Computed values

compound & space group & system & theory & remark & result \\
\hline
(1̄11) surface of monoclinic HfO₂, originally clean, then dosed with 10.7 HCl per nm² & - & recoil ejection of HCl from the surface, 0.4301 eV recoil of HCl as a whole along the outward surface normal, no covalent bonds to the surface, Cl 2.95 Å below the highest atom, 1.31 nm² cell, 0 K, single trajectory & r2SCAN molecular dynamics & may be off, as the trajectory didn't conserve energy well & maximum pull-back force F_max(HCl) 0.12 eV/Å; upward displacement of the HCl at maximum restoring force 0.60 Å; emission angle θ with respect to the surface normal as the HCl comes clear 29 degrees; E_∥ of HCl as it clears the surface 0.04 eV; E_kin (rot. + vib.) of the outgoing HCl as it escapes the surface 0.00 eV; kinetic energy of the substrate when the HCl group clears the surface 0.01 eV \\
amorphous phase of In-Ga-Zn-O with 2:3:1 cation stoichiometry & - & O atom (of a hydroxyl; neighbours In at 2.20 Å (which has 6 O), In at 2.22 Å (6 O); H at 0.974 Å; 0.97 Å from the defect) at interstitial H (charge +1; as a hydroxyl; nearest metals Ga at 2.6 Å, In at 2.7 Å, In at 2.7 Å, Zn at 3.2 Å and Ga at 3.2 Å), 1 eV broadening, energies calibrated against the measured ZnO peak & LAK with a full core hole on r2SCAN geometries & not checked against measurements; a learned potential made the glass; includes a lasting rearrangement of the glass & O K-edge XANES peak height (absolute cross section, peak 1 of 2) 1.49 Mb; absolute height of the 2nd of 2 peaks in the oxygen K-edge absorption spectrum 1.07 Mb \\
aluminum interstitial in amorphous NbN & - & seeded in the largest open-volume sites and relaxed, site-averaged & r2SCAN & this method missed its lab check; a learned potential made the glass; an estimate, as the glass settled further at some sites; the glass settled further at some sites; single hops understate the barrier to diffusion & saddle-point energy of the lowest-barrier hop relative to bulk Al 1.59 eV \\
cubic GaAs & - & Se-C pair (Se_As–C_As), charge 0, Cs symmetry, atom: the defect's C, with 4 Ga as neighbours & r2SCAN & - & largest eigenvalue of the on-site force-constant matrix (all other atoms held fixed) 14.2 eV/Å²; on-site force constant along the intermediate principal axis (all other atoms fixed) 13.3 eV/Å²; lowest eigenvalue of the single-atom Hessian (all other atoms frozen) 12.3 eV/Å² \\
hydroxylated hexagonal-phase La₂O₃ (0001) (OH coverage = 10.0 nm⁻²) & - & reaction O-H* + O-AlMe2* → (O)2AlMe* + CH4 (later ligand exchange; following O-H* + AlMe3 → O-AlMe2* + CH4; the grafted Al is bonded to one O and one OH of the surface), 1.20 nm² supercell & r2SCAN+rVV10 & other bonds change too & d(H–C) at the TS (bond formed) 1.90 Å; d(Al–O) at the TS (bond formed) 1.85 Å; d(O–H) at the TS (bond cleaved) 0.99 Å; d(Al–C) at the TS (bond cleaved) 2.77 Å; lower bound on ν_imag at the transition state 132 cm⁻¹ \\
α-cristobalite SiO₂(101) with a single-silanol surface concentration of 4.9 × 10¹⁴ cm⁻² & - & reaction O-H* + Ti(OEt)4 → O-Ti(OEt)3* + EtOH (first ligand exchange), cell area 1.63 nm² & transition-state theory on HSE06-D3(BJ)//r2SCAN+rVV10 with a ωB97M-V cluster correction & r2SCAN+rVV10 missed its lab check on barriers; the products lie above the transition state & log10 surface reaction rate constant (s⁻¹, from the adsorbed state, 100 °C) 9.9; log10 surface reaction rate constant (s⁻¹, from the adsorbed state, 200 °C) 10.4; log10 surface reaction rate constant (s⁻¹, from the adsorbed state, 300 °C) 10.8; log10 surface reaction rate constant (s⁻¹, from the adsorbed state, 400 °C) 11.1 \\
bare Ir(111) slab & - & F atom (in F5W; bonded to W, and to Ir of the surface; one of 2 alike) of the adsorbed product of the step WF6 → WF5* + F*, coverage 0.98 × 10¹⁴ cm⁻² & PBEsol ΔSCF on r2SCAN+rVV10 geometries & not checked against measurements; the product may have lower forms & F 1s binding energy shift relative to F bonded to W in gas-phase WF₆ (work function of the adsorbate-free surface added) -3.70 eV \\
rhombohedral Sb₂Te₃ & - & Pd interstitial, atoms exchanged with reservoirs of the pure elements & rev-vdW-DF2 with HSE06 band edges & an unsure finite-size correction; a lower state may be missing; not checked against measurements & formation energy with the Fermi level at midgap 0.16 eV; lowest-formation-energy charge state at midgap 0.00 e \\
elementary step CHNH* + * → HCN* + H* on Ni₂Al₃(101̄1) with Al termination & - & - & RPBE//rev-vdW-DF2 & not checked against measurements & reaction energy for separately adsorbed reactants and products 0.22 eV \\
amorphous SiO₂ film on amorphous InGaZnO₄ & - & O atom (bonded to 2 O at 1.40 to 1.41 Å with an angle of 107°; bonded to the added O; 6.2 Å into the amorphous InGaZnO4 from the other interface) at interstitial O (charge +2; 6.2 Å into the amorphous InGaZnO4 from the interface) in a stack & PBEsol ΔSCF on HSE06 geometries & atoms' shifts narrowly missed their lab check; one small model of the interface; includes a wider rearrangement of the stack; an unsure alignment; atoms move off their sites & E_B − ⟨E_B⟩ for O 1s (average taken inside the amorphous InGaZnO₄ without the defect) 4.70 eV; O 1s initial-state shift with respect to the average binding energy in the interior of the amorphous InGaZnO₄ without the defect 4.22 eV; core-hole relaxation contribution to the O 1s chemical shift vs. the defect-free a-InGaZnO₄ interior average 0.48 eV \\
one Sc atom on suspended single-layer 1T-TiS₂ with a closest-spaced pair of V_S, one per face & - & at the site with the largest binding energy & r2SCAN+rVV10 & at its deepest site the atom has taken the place of one Ti, which it pushed off & distance from the sheet's mid-plane 0.19 Å; electrons lost by Sc according to Bader charge analysis 1.77 e; Hirshfeld-partitioned spin magnetization on Sc 0.03 μB; total spin magnetic moment 1 μB; shortest Sc-S distance 2.40 Å; shortest Sc-Ti distance 3.13 Å \\
hexagonal GaN & - & vacancy-S pair (V_Ga–S_N), charge +1, spin 3/2, about C3v symmetry, nucleus: Ga with 4 N at 1.94 to 1.95 Å, 3.49 Å from the atom with the most spin, mean of 3 alike & HSE06 & the ground state is unsure; the isotropic part lacks core polarization & smallest-magnitude principal value of the ⁶⁹Ga hyperfine tensor -1.94 MHz; gallium-69 hyperfine parameter along the principal axis of second-strongest coupling -2.45 MHz; principal value of A(⁶⁹Ga) with the greatest magnitude -2.58 MHz \\
elementary step N₂O* → N₂* + O* on EtCp-covered Rh(111) (1.9 EtCp nm⁻²) & - & supercell area of 1.57 nm² & r2SCAN+rVV10//rev-vdW-DF2 & not checked against measurements; the slab's lower magnetic state isn't used & reaction energy for separately adsorbed reactants and products -2.34 eV \\
amorphous SiOₓ with x = 1.75 (modelled as Si40O70) & - & one triplet O2 molecule, at one cell's lowest site, centred 3.24 Å from the nearest atom of the undisturbed glass, closest contact O to O 3.17 Å & rev-vdW-DF2 on r2SCAN+rVV10 geometries & not checked against measurements; the glass is a bond-switching model; the search can miss sites where the gas takes an electron or reacts & binding energy of the dissolved species in the host (free gas as zero, negative if bound) -0.27 eV \\
bare molybdenum (110) substrate & - & band of the W-F stretch of F bonded to W (one mode per cell) at the reacting site before the step WF4* → WF3* + F* (earlier: WF6 dissociates at its bond to F, then the fragment gives F to the face), 1.1 nm² surface cell & r2SCAN+rVV10 & not checked against measurements & out-of-plane IR intensity per cell 38 km/mol \\
InSb (space group F-43m) doped with 4.5×10²⁰ cm⁻³ Cd occupying 3.12% of the In sublattice & - & periodic dopant array, charge state q = 0, cell fixed to the undoped r2SCAN+rVV10 lattice, no SOC & TASK on r2SCAN geometries & the same calculation in HSE06 missed its lab check & ΔE_BM (pristine host, rigid-band model, equal hole density) 0.407 eV; rigid-band m*_opt of the dopant-free host at matched hole concentration 0.362 mₑ; rigid-band unscreened plasma energy of the pristine host at equal hole density 1.31 eV \\
β-Si₃N₄ & - & Ge-C pair (Ge_Si–C_Si), net spin moment: 0 μB for charge 0, 1 μB for charge -1, metastable defect configuration for charge 0 & HSE06 & such energies were too low in their lab check & vertical photoionisation energy for electron release from charge state -1 3.19 eV; vertical emission energy for radiative hole capture at charge state -1 2.58 eV \\
aqueous reaction In(OH)₂(H₂O)-OSi(OH)₃ + F⁻ (In–O cleavage, In silicate cluster model) & - & 3 additional explicit water molecules, 1 M etchant, pathway in which the metal first binds the incoming group & PBE0-D3(BJ)/SMD//B3LYP-D4 & this method missed its lab check; includes the metal's uptake of water; the metal may hold too few waters; forms with a further bridge, which can be much lower, were left out & Gibbs free energy of the product complex relative to the separated reactants at 25 °C -12.0 kJ mol⁻¹ \\
W₅Si₃ & I4/mcm & structure type W₅Si₃, tensile axis ∥ [100], other σ_ij = 0 & r2SCAN & - & softest optical mode frequency at Γ, 15% tensile strain, imaginary values negative 1.25 THz \\
bare θ-TaN(0001), ending in Ta & - & Hf atom (in Cl2Hf; bonded to 2 Cl, and to 3 Ta of the surface) of reacted HfCl4 (split into Cl2Hf (on Ta) and 2 × Cl (on Ta)), coverage 1.12 × 10¹⁴ cm⁻² & r2SCAN on r2SCAN+rVV10 geometries & the surface is metastable, as it has a lower form; other products may be lower & ground-state q_Bader(Hf) 1.20 e; Bader charge on Hf in the core-hole state, including the charge of the hole 0.72 e; gain in QTAIM electron population of the adsorbate due to the core hole (exaggerates the charge transfer) 1.36 \\
amorphous In-Ga-O with In:Ga = 1:5 & - & O atom (bonded to 1 In and 3 Ga; to 1 In and 2 Ga without the defect; 3.92 Å from the defect) at an O vacancy (charge +2; the missing O was bonded to 3 Ga; nearest metals Ga at 1.9 Å, Ga at 2.2 Å, Ga at 2.8 Å, Ga at 3.0 Å and Ga at 3.3 Å) & r2SCAN & not checked against measurements; a learned potential made the glass; includes a lasting rearrangement of the glass; without the cell's charged background, about 0.2 eV higher per unit of positive charge; with the core hole its sign may differ & O 1s binding energy shift without final-state effects, relative to the O average in the defect-free film -0.20 eV; O 1s BE shift (initial state only, same atom, defective minus pristine) -0.40 eV \\
the aqueous cleavage of the Si-Si bond of SiF3-SiF3 (a cluster model of silicon) by OH⁻ & - & 3 further explicit waters, etchant at 1 mol/L, associative path & ωB97M-V/C-PCM//B3LYP-D4 & this method missed its lab check & ΔG of the reactant complex vs. separated reactants (25 °C) 45.7 kJ mol⁻¹; ΔG at 25 °C from the separated reactants to the first transition state (Si–O bond formation with hydrogen transfer) 44.4 kJ mol⁻¹; ΔG of the first intermediate (adduct) vs. separated reactants at 25 °C -121.7 kJ mol⁻¹; Gibbs free energy of TS2 (Si–Si bond cleavage) relative to the separated reactants at 25 °C -91.7 kJ mol⁻¹; Gibbs free energy of the second intermediate (bond cleaved, new group on the central atom) relative to the separated reactants at 25 °C -98.4 kJ mol⁻¹; relative free energy ΔG of the bond-cleaved intermediate Int3 bearing a new group on the centre at 25 °C (separated reactants taken as zero) -101.1 kJ mol⁻¹ \\
amorphous phase of In-Ga-Zn-O with 10:1:1 cation stoichiometry & - & In atom (bonded to 6 O; 2.53 Å from the defect) at an O vacancy (charge +2; the missing O was bonded to 2 In and 1 Ga; nearest metals Ga at 1.3 Å, In at 2.4 Å, In at 2.5 Å, Zn at 2.9 Å and In at 3.3 Å) & r2SCAN & not checked against measurements; a learned potential made the glass; includes a lasting rearrangement of the glass; without the cell's charged background, about 0.2 eV higher per unit of positive charge; with the core hole its sign may differ & In 1s binding energy shift without final-state effects, relative to the In average in the defect-free film -0.41 eV; In 1s BE shift (initial state only, same atom, defective minus pristine) -0.13 eV \\
α-Al₂O₃(0001) (hydroxylated, bridging OH: 15.3 nm⁻²) & - & band of the bend of OH bonded to two Al (2 modes per cell) at the reacting site after the step O-H* + O-SiMe2(NMe2)* → (O)2SiMe2* + HNMe2 (earlier: SiMe2(NMe2)2 binds at O-H and loses NMe2 as HNMe2), 1.4 nm² surface cell & rev-vdW-DF2 & not checked against measurements; the product may have lower forms; less sure, as it couples to atoms that were held & out-of-plane IR intensity per cell 2.0 km/mol \\